Simulation summary

* MgCd2HgSSe3 in Pm: PET-OMAD-S (machine-learned potential) lowest zone-center optical phonon frequency (negative if imaginary) 23.60 cm-1
* cubic VPdSb in F-43m, external pressure of 2.5 GPa: WC mean density of states in a window of roughly ±0.2 eV centred on EF 1.201 states/eV per atom, average vF 1.305 10⁵ m/s, spin polarization near EF 97.06 %, maximum atom-resolved spin moment 1.842 μ_B
* monoclinic Ba2CN2Br2 in C2/m, -1.5% (001) biaxial strain, out-of-plane dimension fixed: r2SCAN+D4 lowest zone-center optical phonon frequency (negative if imaginary) 61.56 cm-1, mean high-frequency relative permittivity 3.261, directionally averaged long-wavelength refractive index 1.806
* CoAlRuCu in I4/mmm: HSE06 mean density of states in a window of roughly ±0.4 eV centred on EF 0.339 states/eV per atom, spin polarization near EF 8.11 %, maximum zone-centre phonon frequency ω_max of the modelled cell 332.3 cm-1, maximum atom-resolved spin moment 1.988 μ_B
* rhombohedral CrMo3Ru2 in R-3m: vdW-DF2 theoretical band gap Eg 0.00 eV
* orthorhombic In4PAs3 in Amm2: SCAN (remark: doubtful: the gap is so narrow that the bands may be crossed or inverted) theoretical minimum direct energy gap 0.095 eV
* rhombohedral CaCd2Zn2Te5 in R3m, -0.75% uniaxial strain parallel to [0001]: r2SCAN+rVV10 elastic strain energy 0.350 meV atom⁻¹, uniaxial tensile stress (negative in compression) -0.446 GPa
* orthorhombic TiSi3C4 in Amm2, +2.25% axial strain along [010] at fixed cross-section: r2SCAN mean nearest-neighbour (NN) spacing 1.918 Å, shortest Si–X distance (X in the first shell) 1.901 Å, longest Si–neighbour distance in the first coordination sphere 1.966 Å
* rhombohedral RbZn2BO3Cl2 in R32, external pressure of 6 GPa: r2SCAN mean high-frequency relative permittivity 2.675, directionally averaged long-wavelength refractive index 1.635, extraordinary minus ordinary refractive index -0.044
* AuO2F6 in P-1, at 2 GPa: rev-vdW-DF2 theoretical band gap Eg 0.38 eV
* orthorhombic Mg3CdO4 in Imm2: RS-DDH theoretical minimum direct energy gap 4.557 eV
* triclinic Al2TeSeAt2 in P-1: optB86b-vdW (remark: doubtful) electron effective mass m* 0.40 mₑ